At the r2SCAN level, triclinic BiB3S6 (P1) shows a zz component of the Bi electric-field-gradient tensor in its principal axis system of 66.9 ×10²¹ V/m², a bismuth electric field gradient (EFG) asymmetry parameter of 0.41, a size of the Bi NMR quadrupolar coupling C_Q of 683 MHz and a Bi NQR frequency ν_NQR (highest line) of 112 MHz.

At the r2SCAN level, tetragonal NaAgO (I4/mmm) shows a zz component of the O electric-field-gradient tensor in its principal axis system of -7.85 ×10²¹ V/m², an oxygen electric field gradient (EFG) asymmetry parameter of 0.02, a size of the O NMR quadrupolar coupling C_Q of 4.86 MHz and an O NQR frequency ν_NQR (highest line) of 1.46 MHz.

At the r2SCAN level, hexagonal NaPO3NH3 (P63) shows a zz component of the O electric-field-gradient tensor in its principal axis system of 7.80 ×10²¹ V/m², an oxygen electric field gradient (EFG) asymmetry parameter of 0.10, a size of the O NMR quadrupolar coupling C_Q of 4.83 MHz, an O NQR frequency ν_NQR (highest line) of 1.45 MHz, a zz component of the N electric-field-gradient tensor in its principal axis system of -0.065 ×10²¹ V/m² and a nitrogen electric field gradient (EFG) asymmetry parameter of 0.00.

At the r2SCAN+rVV10 level, monoclinic AgMg2InSe4 (Cm) shows a zz component of the Ag electric-field-gradient tensor in its principal axis system of 7.30 ×10²¹ V/m², a silver electric field gradient (EFG) asymmetry parameter of 0.61, a zz component of the In electric-field-gradient tensor in its principal axis system of -7.76 ×10²¹ V/m², an indium electric field gradient (EFG) asymmetry parameter of 0.47, a size of the In NMR quadrupolar coupling C_Q of 145 MHz and an In NQR frequency ν_NQR (highest line) of 23.7 MHz.

According to r2SCAN+rVV10, tetragonal La8BiSb5 (I-4) has a zz component of the Bi electric-field-gradient tensor in its principal axis system of 12.8 ×10²¹ V/m², a bismuth electric field gradient (EFG) asymmetry parameter of 0.00, a size of the Bi NMR quadrupolar coupling C_Q of 131 MHz and a Bi NQR frequency ν_NQR (highest line) of 21.8 MHz.

At the r2SCAN level, trigonal Cu2Zn7 (P-31m) shows a zz component of the Cu electric-field-gradient tensor in its principal axis system of 0.95 ×10²¹ V/m², a copper electric field gradient (EFG) asymmetry parameter of 0.00, a size of the Cu NMR quadrupolar coupling C_Q of 5.03 MHz and a Cu NQR frequency ν_NQR (highest line) of 2.52 MHz.

According to r2SCAN, orthorhombic Pb(OH)At (Pnma) has a zz component of the Pb electric-field-gradient tensor in its principal axis system of -12.6 ×10²¹ V/m², a lead electric field gradient (EFG) asymmetry parameter of 0.43, a zz component of the O electric-field-gradient tensor in its principal axis system of 10.5 ×10²¹ V/m², an oxygen electric field gradient (EFG) asymmetry parameter of 0.08, a size of the O NMR quadrupolar coupling C_Q of 6.48 MHz and an O NQR frequency ν_NQR (highest line) of 1.94 MHz.

According to r2SCAN, cubic Rb2CeTeO6 (Fm-3m) has a zz component of the Rb electric-field-gradient tensor in its principal axis system of 0.00 ×10²¹ V/m², a zz component of the Ce electric-field-gradient tensor in its principal axis system of 0.00 ×10²¹ V/m², a zz component of the Te electric-field-gradient tensor in its principal axis system of 0.00 ×10²¹ V/m², a zz component of the O electric-field-gradient tensor in its principal axis system of 11.7 ×10²¹ V/m², an oxygen electric field gradient (EFG) asymmetry parameter of 0.00 and a size of the O NMR quadrupolar coupling C_Q of 7.22 MHz.

At the r2SCAN level, orthorhombic La2MgMnSe5 (Cmc21) shows a zz component of the Mg electric-field-gradient tensor in its principal axis system of -0.73 ×10²¹ V/m², a magnesium electric field gradient (EFG) asymmetry parameter of 0.51, a size of the Mg NMR quadrupolar coupling C_Q of 3.52 MHz, a Mg NQR frequency ν_NQR (highest line) of 1.01 MHz, a zz component of the Mn electric-field-gradient tensor in its principal axis system of 4.35 ×10²¹ V/m² and a manganese electric field gradient (EFG) asymmetry parameter of 0.11.

At the r2SCAN level, tetragonal MnRhPdSn (I-4m2) shows a zz component of the Pd electric-field-gradient tensor in its principal axis system of -1.84 ×10²¹ V/m², a palladium electric field gradient (EFG) asymmetry parameter of 0.44, a size of the Pd NMR quadrupolar coupling C_Q of 29.4 MHz, a Pd NQR frequency ν_NQR (highest line) of 8.52 MHz, a zz component of the Sn electric-field-gradient tensor in its principal axis system of 1.23 ×10²¹ V/m² and a tin electric field gradient (EFG) asymmetry parameter of 0.00.

At the r2SCAN level, tetragonal PdPt7Bi2As2 (I4/mmm) shows a zz component of the Bi electric-field-gradient tensor in its principal axis system of -15.2 ×10²¹ V/m², a bismuth electric field gradient (EFG) asymmetry parameter of 0.00, a size of the Bi NMR quadrupolar coupling C_Q of 155 MHz, a Bi NQR frequency ν_NQR (highest line) of 25.8 MHz, a zz component of the As electric-field-gradient tensor in its principal axis system of -9.10 ×10²¹ V/m² and an arsenic electric field gradient (EFG) asymmetry parameter of 0.00.

At the r2SCAN level, triclinic W6Mo5Mn (P-1) shows a zz component of the Mn electric-field-gradient tensor in its principal axis system of -0.63 ×10²¹ V/m², a manganese electric field gradient (EFG) asymmetry parameter of 0.83, a size of the Mn NMR quadrupolar coupling C_Q of 5.02 MHz and a Mn NQR frequency ν_NQR (highest line) of 1.36 MHz.

At the r2SCAN level, monoclinic Gd2Re3B6 (C2/c) shows a zz component of the Gd electric-field-gradient tensor in its principal axis system of -16.3 ×10²¹ V/m², a gadolinium electric field gradient (EFG) asymmetry parameter of 0.88, a size of the Gd NMR quadrupolar coupling C_Q of 500 MHz and a Gd NQR frequency ν_NQR (highest line) of 280 MHz.

According to r2SCAN, triclinic Ti5Mo (P-1) has a zz component of the Mo electric-field-gradient tensor in its principal axis system of -6.88 ×10²¹ V/m², a molybdenum electric field gradient (EFG) asymmetry parameter of 0.11, a size of the Mo NMR quadrupolar coupling C_Q of 3.66 MHz and a Mo NQR frequency ν_NQR (highest line) of 1.09 MHz.

At the r2SCAN level, Cu3InCr8S16 (R3m) shows a zz component of the In electric-field-gradient tensor in its principal axis system of -0.16 ×10²¹ V/m², an indium electric field gradient (EFG) asymmetry parameter of 0.00, a size of the In NMR quadrupolar coupling C_Q of 2.99 MHz and an In NQR frequency ν_NQR (highest line) of 0.499 MHz.

At the r2SCAN+rVV10 level, tetragonal Cd2AuGaTe4 (I-42m) shows a zz component of the Cd electric-field-gradient tensor in its principal axis system of -1.53 ×10²¹ V/m², a cadmium electric field gradient (EFG) asymmetry parameter of 0.00, a zz component of the Ga electric-field-gradient tensor in its principal axis system of 0.134 ×10²¹ V/m², a gallium electric field gradient (EFG) asymmetry parameter of 0.00, a size of the Ga NMR quadrupolar coupling C_Q of 0.554 MHz and a Ga NQR frequency ν_NQR (highest line) of 0.277 MHz.

At the r2SCAN level, rhombohedral Li2GdIO6 (R-3) shows a zz component of the O electric-field-gradient tensor in its principal axis system of 14.2 ×10²¹ V/m², an oxygen electric field gradient (EFG) asymmetry parameter of 0.07, a size of the O NMR quadrupolar coupling C_Q of 8.79 MHz and an O NQR frequency ν_NQR (highest line) of 2.63 MHz.

At the r2SCAN level, Rh4InAs3 (Imm2) shows a zz component of the In electric-field-gradient tensor in its principal axis system of 8.81 ×10²¹ V/m², an indium electric field gradient (EFG) asymmetry parameter of 0.94, a size of the In NMR quadrupolar coupling C_Q of 164 MHz and an In NQR frequency ν_NQR (highest line) of 25.3 MHz.

According to r2SCAN+rVV10, monoclinic CaLaAgTe3 (P21/m) has a zz component of the La electric-field-gradient tensor in its principal axis system of 1.20 ×10²¹ V/m², a lanthanum electric field gradient (EFG) asymmetry parameter of 0.78, a size of the La NMR quadrupolar coupling C_Q of 5.99 MHz and a La NQR frequency ν_NQR (highest line) of 1.20 MHz.

According to r2SCAN, tetragonal U3Al2Si3 (I4cm) has a zz component of the Al electric-field-gradient tensor in its principal axis system of 1.03 ×10²¹ V/m², an aluminum electric field gradient (EFG) asymmetry parameter of 0.64, a size of the Al NMR quadrupolar coupling C_Q of 3.64 MHz and an Al NQR frequency ν_NQR (highest line) of 1.02 MHz.

At the r2SCAN level, orthorhombic Sr2Mg2In3 (Cmcm) shows a zz component of the Mg electric-field-gradient tensor in its principal axis system of -0.56 ×10²¹ V/m², a magnesium electric field gradient (EFG) asymmetry parameter of 0.55, a size of the Mg NMR quadrupolar coupling C_Q of 2.69 MHz and a Mg NQR frequency ν_NQR (highest line) of 0.765 MHz.

At the r2SCAN level, tetragonal V8Cr (I4/mmm) shows a zz component of the Cr electric-field-gradient tensor in its principal axis system of 0.39 ×10²¹ V/m², a chromium electric field gradient (EFG) asymmetry parameter of 0.69, a size of the Cr NMR quadrupolar coupling C_Q of 1.43 MHz and a Cr NQR frequency ν_NQR (highest line) of 0.770 MHz.

According to r2SCAN, monoclinic Ca2InTaO6 (C2/m) has a zz component of the Ca electric-field-gradient tensor in its principal axis system of -2.92 ×10²¹ V/m², a calcium electric field gradient (EFG) asymmetry parameter of 0.52, a size of the Ca NMR quadrupolar coupling C_Q of 2.89 MHz, a Ca NQR frequency ν_NQR (highest line) of 0.601 MHz, a zz component of the In electric-field-gradient tensor in its principal axis system of -3.03 ×10²¹ V/m² and an indium electric field gradient (EFG) asymmetry parameter of 0.98.

At the r2SCAN+rVV10 level, orthorhombic Sb2O2(SO4) (P21212) shows a zz component of the Sb electric-field-gradient tensor in its principal axis system of -45.8 ×10²¹ V/m², an antimony electric field gradient (EFG) asymmetry parameter of 0.76, a size of the Sb NMR quadrupolar coupling C_Q of 601 MHz, a Sb NQR frequency ν_NQR (highest line) of 166 MHz, a zz component of the S electric-field-gradient tensor in its principal axis system of -1.22 ×10²¹ V/m² and a sulfur electric field gradient (EFG) asymmetry parameter of 0.72.

According to r2SCAN, monoclinic SrCa2Ni2 (C2/c) has a zz component of the Sr electric-field-gradient tensor in its principal axis system of -6.44 ×10²¹ V/m², a strontium electric field gradient (EFG) asymmetry parameter of 0.76, a size of the Sr NMR quadrupolar coupling C_Q of 47.5 MHz, a Sr NQR frequency ν_NQR (highest line) of 7.53 MHz, a zz component of the Ca electric-field-gradient tensor in its principal axis system of 2.47 ×10²¹ V/m² and a calcium electric field gradient (EFG) asymmetry parameter of 0.85.

At the r2SCAN+rVV10 level, triclinic CuC2NH2Br (P-1) shows a zz component of the Cu electric-field-gradient tensor in its principal axis system of -5.43 ×10²¹ V/m², a copper electric field gradient (EFG) asymmetry parameter of 0.76, a size of the Cu NMR quadrupolar coupling C_Q of 28.9 MHz, a Cu NQR frequency ν_NQR (highest line) of 15.8 MHz, a zz component of the N electric-field-gradient tensor in its principal axis system of -7.33 ×10²¹ V/m² and a nitrogen electric field gradient (EFG) asymmetry parameter of 0.38.

According to r2SCAN+rVV10, RbSeH·H2O (Cmc21) has a zz component of the Rb electric-field-gradient tensor in its principal axis system of 1.67 ×10²¹ V/m², a rubidium electric field gradient (EFG) asymmetry parameter of 0.10, a size of the Rb NMR quadrupolar coupling C_Q of 5.39 MHz, a Rb NQR frequency ν_NQR (highest line) of 2.70 MHz, a zz component of the O electric-field-gradient tensor in its principal axis system of -12.7 ×10²¹ V/m² and an oxygen electric field gradient (EFG) asymmetry parameter of 0.82.

At the r2SCAN+rVV10 level, monoclinic Na5EuTaAs4 (Cc) shows a zz component of the Eu electric-field-gradient tensor in its principal axis system of -9.15 ×10²¹ V/m², a europium electric field gradient (EFG) asymmetry parameter of 0.32, a size of the Eu NMR quadrupolar coupling C_Q of 200 MHz, a Eu NQR frequency ν_NQR (highest line) of 58.8 MHz, a zz component of the Ta electric-field-gradient tensor in its principal axis system of -7.04 ×10²¹ V/m² and a tantalum electric field gradient (EFG) asymmetry parameter of 0.20.

According to r2SCAN+rVV10, rhombohedral Li3Tl3MgBr8 (R-3m) has a zz component of the Li electric-field-gradient tensor in its principal axis system of 0.012 ×10²¹ V/m², a lithium electric field gradient (EFG) asymmetry parameter of 0.81, a size of the Li NMR quadrupolar coupling C_Q of 0.011 MHz, a Li NQR frequency ν_NQR (highest line) of 0.006 MHz, a zz component of the Tl electric-field-gradient tensor in its principal axis system of -9.73 ×10²¹ V/m² and a thallium electric field gradient (EFG) asymmetry parameter of 0.08.

According to r2SCAN, tetragonal Zr2PdSb3 (P-4m2) has a zz component of the Zr electric-field-gradient tensor in its principal axis system of -1.56 ×10²¹ V/m², a zirconium electric field gradient (EFG) asymmetry parameter of 0.45, a size of the Zr NMR quadrupolar coupling C_Q of 6.65 MHz, a Zr NQR frequency ν_NQR (highest line) of 1.92 MHz, a zz component of the Pd electric-field-gradient tensor in its principal axis system of 9.76 ×10²¹ V/m² and a palladium electric field gradient (EFG) asymmetry parameter of 0.00.

At the r2SCAN+rVV10 level, Cs2KGaAs2 (Ibam) shows a zz component of the Cs electric-field-gradient tensor in its principal axis system of -9.78 ×10²¹ V/m², a cesium electric field gradient (EFG) asymmetry parameter of 0.63, a size of the Cs NMR quadrupolar coupling C_Q of 0.811 MHz, a Cs NQR frequency ν_NQR (highest line) of 0.166 MHz, a zz component of the K electric-field-gradient tensor in its principal axis system of -3.64 ×10²¹ V/m² and a potassium electric field gradient (EFG) asymmetry parameter of 0.62.

According to r2SCAN, tetragonal VRhPdCu (P4mm) has a zz component of the Pd electric-field-gradient tensor in its principal axis system of -3.73 ×10²¹ V/m², a palladium electric field gradient (EFG) asymmetry parameter of 0.00, a size of the Pd NMR quadrupolar coupling C_Q of 59.5 MHz, a Pd NQR frequency ν_NQR (highest line) of 17.9 MHz, a zz component of the Cu electric-field-gradient tensor in its principal axis system of 2.44 ×10²¹ V/m² and a copper electric field gradient (EFG) asymmetry parameter of 0.00.